Q: What does r²SCAN-D4/SMD//B3LYP-D4 with no outer waters and a literature proton hydration energy give for the aqueous half-reaction [Fe(H2O)6]³⁺ + e⁻ ⇌ [Fe(H2O)6]²⁺ (remark: the same calculation in ωB97M-V/SMD missed its lab check; the method's mean absolute error on like measurements is 0.26 V)?
A: The standard half-cell reduction potential versus SHE is 1.20 V.

Task: estimate the LC-ωPBE-D3(BJ)/SMD//B3LYP-D4 with no outer waters and a literature proton hydration energy result for the aqueous half-reaction [Ru(HO2)(H2O)5]³⁺ + e⁻ ⇌ [Ru(HO2)(H2O)5]²⁺ (ligand, in any protonation state: peroxide) (remark: the same calculation in ωB97M-V/SMD missed its lab check; the method's mean absolute error on like measurements is 0.44 V; a structure keeps a stray imaginary mode; a ligand is largely a radical, so the oxidation state is only formal).
Answer: standard half-cell reduction potential versus SHE 1.91 V

Task: estimate the r²SCAN-D4/SMD//B3LYP-D4 with 12 explicit outer waters result for the aqueous half-reaction [Ce(C4H4O6)(H2O)6]²⁺ + e⁻ ⇌ [Ce(C4H4O6)(H2O)6]⁺ (ligand, in any protonation state: L-tartrate) (remark: the method's mean absolute error on like measurements is 0.30 V; Ce's f orbital was held fixed, which can move it by several kJ/mol).
Answer: standard half-cell reduction potential versus SHE 0.62 V

Q: What does ωB97M-V/C-PCM//B3LYP-D4 with no outer waters and a literature proton hydration energy give for the aqueous half-reaction [Cu(C3H4N2)(H2O)5]²⁺ + e⁻ ⇌ [Cu(C3H4N2)(H2O)3]⁺ + 2 H2O (ligand, in any protonation state: pyrazole) (remark: the same calculation in ωB97M-V/SMD missed its lab check)?
A: The standard half-cell reduction potential versus SHE is 0.90 V.